Simulation summary

MgFeAl₉ [#194] by DFT (r2SCAN) → volume dependence of the magnetic moment, ∂ln m/∂ln V 8.08, bulk modulus −V(∂P/∂V) 75.9 GPa
CaHAsO₄·2H₂O [#9] by r2SCAN+rVV10 → 2p-projected electron count per O site in the occupied bands 5.0, occupied O 2p band centre relative to the VBM -2.31 eV
IrCuGa₄ [#141] by DFT (r2SCAN) → minimum copper–gallium bond distance d_min 2.51 angstrom, minimum iridium–gallium bond distance d_min 2.53 angstrom
TaSbO₅ [#15] by DFT (r2SCAN) → linear pressure coefficient of Eg 44.2 meV/GPa, calculated derivative of the band gap with respect to ln V -9.66 eV, calculated logarithmic volume derivative of the minimum direct bandgap -8.54 eV, bulk modulus −V(∂P/∂V) 219 GPa
La₅Pb₃S [#193] by DFT (r2SCAN) → magnetic moment at the Pb site -0.04 μ_B
Ga₃AsSe₃ [#8] by r2SCAN+rVV10 → E above hull 10 meV atom⁻¹, E_coh 3.51 eV per atom, density 5.13 g/cm^3
Ti₂FeIr₂AgAl₂ [#115] by DFT (r2SCAN) → Fe-site μ_spin magnitude (incl. SOC) 2.09 μ_B
Na₂CeAcSe₄ [#10] by r2SCAN+rVV10 → effective electron mass in the b direction 9.1 m₀, electron m* (∥ c) 23 m₀
Rb3Br2Cl [Immm] by r2SCAN+rVV10 → mean net atomic charge of Rb from Bader analysis 0.84 e, mean net atomic charge of Br from Bader analysis -0.83 e, mean net atomic charge of Cl from Bader analysis -0.86 e
SrMnPF [#129] by DFT (r2SCAN) → elastic tensor component C11 134 GPa, elastic tensor component C12 21.7 GPa, elastic tensor component C13 40.6 GPa, elastic tensor component C33 93.0 GPa, elastic tensor component C44 39.8 GPa, elastic tensor component C66 39.4 GPa
V₄CAs₂ [#55] by DFT (r2SCAN) → net spin moment 0.00 μ_B/atom
Sr8In2Ga [C2/m] by DFT (r2SCAN) → elastic tensor component C44 18.8 GPa, elastic tensor component C55 9.9 GPa, elastic tensor component C66 18.2 GPa, elastic tensor component C15 -4.7 GPa, elastic tensor component C25 0.8 GPa, elastic tensor component C35 -0.2 GPa